[PET-OMAD-S (machine-learned potential)] K2I3Cl (P-1): compression modulus = 9 GPa